First-principles data

- Sc2Zn3O6 (space group R3m), neutral Zn vacancy (site 2 of 3), 44-atom cell: r²SCAN total spin magnetic moment of the cell 2 μ_B, highest spin magnetic moment among all atomic sites 0.526 μ_B
- Y5LaAs6 (space group C2/m): r²SCAN DOS near E_F (about ±0.4 eV) 0.085 states/eV per atom
- WGeSi (space group I4mm), neutral point defect O_i, 36-atom cell: r²SCAN maximum host-atom displacement 0.378 angstrom
- 2H-tin(IV) sulfide, point defect Li_Sn, 11.1% Li: HISS (remark: doubtful: the cells may be in different spin or electronic states, so their differences needn't come from the stated change) calculated width of the largest electronic gap close to E_F 0.869 eV, calculated E_gap (HOMO-LUMO) 0.036 eV, total spin magnetic moment of the cell 2.999 μ_B, highest spin magnetic moment among all atomic sites 0.422 μ_B; vs measured: undoped SnS2 (berndtite, P-3m1): band gap 2.1 eV
- Cd7Se5Te2 (space group R3m), point defect Li_Cd (site 7 of 7), 1 in 21: PBEsol energy of substitution -0.26 eV
- Zn2CuIrBa4 (space group P-6m2), (11-20) slab, 6.6 Å film: PBEsol surface energy γ 0.60 J/m^2
- zirconium fluoride (space group I4_1/amd), point defect Ta_Zr, 1 in 8: HSE06 lattice constant a 6.517 angstrom, unit-cell parameter c 5.752 angstrom, avg. dopant–NN distance (8 neighbors) 2.085 angstrom, ΔV_atom/V_atom -0.693 %
- La13Zn2 (space group P-1): vdW-DF-C09 DOS near E_F (about ±0.4 eV) 1.430 states/eV per atom
- tetragonal tungstic oxide (space group P4/ncc), point defect Ni_W, 12.5% Ni: HSE06 (remark: doubtful: a hybrid seldom loses a moment, so this one has probably kept a false state from its start) calculated width of the largest electronic gap close to E_F 0.844 eV, calculated E_gap (HOMO-LUMO) 0.844 eV, total spin magnetic moment of the cell 0.000 μ_B, highest spin magnetic moment among all atomic sites 0.006 μ_B; vs measured: undoped WO3 (P21/c): band gap 2.76 eV
- Heusler MnCo2Si (space group Fm-3m), Cr substituting for Co, 1 in 16: r²SCAN (remark: doubtful) energy of substitution 0.45 eV
- In3CuLa (space group Fmm2): PBEsol average volume per atom 23.2 Å³/atom
- TaNb3P4 (space group Cm), neutral Nb vacancy (site 1 of 3), 24-atom cell, from the pure elements: optB88-vdW (remark: doubtful: it includes the strain energy of another functional's geometry) ΔE_f 4.15 eV
- Ru3CuAl4 (space group Pmmm): PBEsol DOS near E_F (about ±0.4 eV) 0.331 states/eV per atom
- Zr2Ti5HfO2 (space group I4/mmm): r²SCAN DOS near E_F (about ±0.4 eV) 0.811 states/eV per atom, mixing enthalpy with respect to Pm-3m Hf3ZrO and Pm-3m Ti3ZrO 11.28 meV/atom
- Cu2TlCsCl4 (space group I222): PET-OMAD-S+D3(BJ) (machine-learned potential) (remark: doubtful: it relaxed to a cell whose proportions differ from the given one's by over 8%) heat of formation -0.96 eV per atom
- AlZnSrBa (space group R3m), neutral point defect O_i, 28-atom cell: r²SCAN DOS near E_F (about ±0.4 eV) 0.838 states/eV per atom
- RuTaLiSi (space group F-43m): PBEsol hole effective mass (harmonic mean over directions) 0.610 m0, modulus of rigidity (Hill average) 98.41 GPa, Young's modulus (Voigt–Reuss–Hill average) 253.8 GPa, C11 280.0 GPa, C12 161.3 GPa
- Ir3Ta2Mg2 (space group R-3m), neutral point defect Ta_Mg, 28-atom cell: PBEsol DOS near E_F (about ±0.4 eV) 0.440 states/eV per atom
- Ca2Rh4InGa3 (space group P-4m2), neutral Ga vacancy (5-fold site), 30-atom cell: r²SCAN average outward relaxation of the first-neighbor shell around the defect -0.469 angstrom, maximum host-atom displacement 1.334 angstrom
- SnW2S5Te (space group Cm), 2D slab, 1 layer: r2SCAN+rVV10 average nearest-neighbor distance 2.467 angstrom, z_max − z_min of the atomic positions 3.503 angstrom, lattice constant a 3.347 angstrom, unit-cell edge length b 18.05 angstrom
- ZrS2 (space group C2/m), Se substituting for S (site 2 of 3), 4.17% Se: HSE06 calculated width of the largest electronic gap close to E_F 1.761 eV, calculated E_gap (HOMO-LUMO) 1.761 eV; vs measured: undoped ZrS2 (P-3m1): band gap 1.82 eV
- Ni4PtCo2 (space group Imm2), (100) slab, 5.1 Å film: MACE-MPA-0 (machine-learned potential) surface energy γ 2.32 J/m^2
- Bi3Y8SbTe4 (space group R-3m), point defect S_Te (site 1 of 2), 1 in 8: r2SCAN+D3(BJ) DOS near E_F (about ±0.4 eV) 0.399 states/eV per atom
- monoclinic barium carbonate, neutral point defect v_C, 40-atom cell: vdW-DF2 calculated width of the largest electronic gap close to E_F 2.925 eV, calculated E_gap (HOMO-LUMO) 2.925 eV
- Pd3AuP8 (space group R-3), neutral P vacancy (next to 1 Au, 1 P and 2 Pd), 24-atom cell, from the pure elements: BEEF-vdW (remark: doubtful: it includes the strain energy of another functional's geometry) ΔE_f 1.03 eV
- In5P4Sb (space group Imm2): HSE06 heat of formation -0.28 eV per atom
- Cu2Pd3W (space group P4/mmm), point defect Ag_Cu, 1 in 8: PBEsol DOS near E_F (about ±0.4 eV) 0.648 states/eV per atom
- Sb4Te3 (space group R-3m), Cd substituting for Sb (3-fold site), 1 in 16: PBEsol lattice constant a 4.288 angstrom, unit-cell parameter c 40.17 angstrom, avg. dopant–NN distance (3 neighbors) 2.901 angstrom, ΔV_atom/V_atom -1.527 %
- Zn4Cd3S4Se3 (space group R3m), neutral point defect S_Se (site 2 of 3), 42-atom cell: r2SCAN+SOC calculated width of the largest electronic gap close to E_F 1.387 eV, calculated E_gap (HOMO-LUMO) 1.387 eV
- Sn2CuAuAg7 (space group Cm): HSEsol calculated bandgap energy 0.00 eV
- Ba5P4 (space group Cmce), (001) slab, 16.7 Å film: HSE06 CBM depth below vacuum 1.12 eV
- AcCsTe2 (space group R-3m), point defect Sb_Te, 25% Sb: optB88-vdW (remark: doubtful: the moment doesn't fit the electron count, so bands are partly filled on this k-mesh) total spin magnetic moment of the cell 0.556 μ_B, highest spin magnetic moment among all atomic sites 0.166 μ_B